[rev-vdW-DF2] CaNb2Pt2 [Fmmm]: mean density of states in a window of roughly ±0.4 eV centred on E_F = 1.046 states/eV per atom
[rev-vdW-DF2] ordered W₀.₇₅Mo₀.₂₅S₁.₅Te₀.₅ [P-6m2, hexagonal], neutral missing S atom (site 3 of 3), 36-atom cell: calculated HOMO-LUMO gap = 0.000 eV
[HSE06] CaPdSi [P2₁/c, monoclinic], Co at the Pd position, 1 in 8: substitution energy E_sub = 2.0 eV
[HSE06] Zn₂SiO₄ (zinc silicate) [I-42d, tetragonal], B at the Zn position, 1 in 12 (remark: doubtful: it includes the strain energy of another functional's geometry): substitution energy E_sub = 1.9 eV